Computed values

Si0.5Ge0.5(100) (2×1), H-capped on every dimer atom, with 6.5 nm⁻² of extra O added, recoil ejection of SiO from the surface, kick along the outward normal to the group SiO as a whole with ligands that it shared with its neighbours, which has 2 Si-Si, 1 Si-Ge and 1 O-Si bonds to the surface and whose Si lies 3.56 Å below the highest atom, 1.22 nm² cell at 0 K, one trajectory after a recoil of 11.18 eV
functional: r2SCAN molecular dynamics
kinetic energy of the SiO centre-of-mass motion normal to the surface after 7.82 fs: 9.53 eV
kinetic energy of the SiO centre-of-mass motion normal to the surface after 16.11 fs: 6.62 eV
kinetic energy of the SiO centre-of-mass motion normal to the surface after 26.53 fs: 3.99 eV
kinetic energy of the SiO centre-of-mass motion normal to the surface after 40.03 fs: 2.72 eV
kinetic energy of the SiO centre-of-mass motion normal to the surface after 55.03 fs: 2.34 eV
kinetic energy of the SiO centre-of-mass motion normal to the surface after 71.53 fs: 2.15 eV